Simulation summary

Crystal; Symmetry; System; Theory; Remark; ⁶⁹Ga quadrupolar coupling constant C_Q [MHz]; Local spin population from Voronoi analysis [electrons]
monoclinic Ga2O3; -; zinc substituting for gallium, charge 0, spin 1/2, on the Ga site with 4 O at a mean 1.84 Å, about Cs symmetry, nucleus: Ga with 4 O at 1.83 to 1.87 Å, 4.43 Å from the atom with the most spin, mean of 2 alike; r2SCAN on HSE06 geometries; -; -14.7; 0.000
wurtzite GaN; P63mc; interstitial Co, charge +1, spin 1, about C3v symmetry, nucleus: Ga with 4 N at 1.94 to 1.96 Å, 3.81 Å from the atom with the most spin, mean of 3 alike; r2SCAN on HSE06 geometries; -; -2.95; 0.001
rutile SnO2; No. 136; gallium substituting for tin, charge 0, spin 1/2, about C2v symmetry, nucleus: Ga with 6 O at 1.90 to 2.20 Å, part of the defect, 2.2 Å from the atom with the most spin; DD-PBE0 on HSE06 geometries; -; -10.3; -0.006
monoclinic InGaZnO4 (indium gallium zinc oxide); No. 10; interstitial fluorine atom complexed with fluorine substituting for oxygen, Ga and Zn ordered in rows, charge +2, spin 1, on the O site with 2 Ga and 2 Zn at a mean 1.99 Å, about C1 symmetry, nucleus: Ga with 5 O at 1.87 to 2.07 Å, 1.94 Å from the atom with the most spin; DD-PBE0 on HSE06 geometries; the defect's images may have set the spin's place; 19.8; -0.009